First-principles data

At the DFT (PBE) level, Li3P in Fm-3m (compare: structure) shows an Eg (PBE) of 1.50 eV.